{"formula": "Mg4SSe2Te", "sg": "Ama2", "xc": "GGA-PBEsol", "directionally averaged hole effective mass (harmonic mean) [m_0]": 0.492, "median photon energy of the optical transitions [eV]": 5.725, "energy difference ΔE with respect to the I-42m ordered configuration [meV/atom]": 12.72}
{"formula": "CdSn₂Te₃", "sg": "C2/c", "case": "on the lattice of Sn2GeTe3", "xc": "vdW-DF-cx", "DOS near EF (about ±0.4 eV) [states/eV per atom]": 0.186}
{"formula": "WTiAg₂O₆", "sg": "R3", "xc": "GGA-PBEsol", "computed energy band gap [eV]": 1.96}
{"formula": "Sn₄Ag₃Co₅Zr₄", "sg": "P-43m", "xc": "PBEsol+SOC", "remark": "doubtful", "net spin moment [μB per atom]": 0.18}
{"formula": "Fr₂AsOF₅", "sg": "I4mm", "case": "-0.8% uniaxial strain along [110]", "xc": "MVS", "remark": "doubtful", "directionally averaged hole effective mass (harmonic mean) [m_0]": 3.375}
{"formula": "ZnHf₂C", "sg": "Cmcm", "xc": "r2SCAN meta-GGA", "computed energy band gap [eV]": 0.00}
{"formula": "ReMoS₄", "sg": "P2₁/m", "case": "at 8 GPa", "xc": "r2SCAN+rVV10", "DOS near EF (about ±0.4 eV) [states/eV per atom]": 0.268}
{"formula": "Co₃SiGe₂", "sg": "P-3m1", "xc": "GGA-PBEsol", "DOS near EF (about ±0.2 eV) [states/eV per atom]": 0.889, "spin polarisation near the Fermi level [%]": -56.37, "maximum local spin moment [μB]": 0.627, "MAE per atom (> 0 for easy axis) [meV/atom]": -0.003, "magnetocrystalline anisotropy constant K (K > 0 for an easy axis) [MJ/m³]": -0.048, "orbital magnetic moment of the most magnetic element [μB]": 0.023}